Calculated properties

Fe2GeO4 [#227], +1.2% equibiaxial strain in (110)
functional: DFT (PBEsol)
net spin moment: 1.1 Bohr magnetons per atom

Ba2GaO6Os [#225]
functional: LAK
remark: not the ground state; doubtful: a missing or small moment may come from starting with too little spin, or none
net spin moment: 0.0 Bohr magnetons per atom

Co2NiPt [#156], -2.4% [1-100] uniaxial strain
functional: DFT-LDA
net spin moment: 1.1 Bohr magnetons per atom

AlNiO6Y2 [#148], under biaxial strain of +2% in the (0001) plane, other dimensions fixed
functional: DFT (PBEsol)
net spin moment: 0.1 Bohr magnetons per atom

NiPt [#187]
functional: DFT (PBEsol)
net spin moment: 0.5 Bohr magnetons per atom
experiment: NiPt (disordered, Fm-3m): saturation moment per atom = 0.25 μB (disordered, vibrating sample magnetometer)

BiMnS3 [#12], under biaxial strain of +2.25% in the (010) plane, other dimensions fixed
functional: DFT-LDA
net spin moment: 0.0 Bohr magnetons per atom

GeHfSi3V3 [#6]
functional: DFT (PBE)
net spin moment: 0.1 Bohr magnetons per atom

B1 chromium mononitride
functional: DFT-LDA
remark: not the ground state
net spin moment: 0.7 Bohr magnetons per atom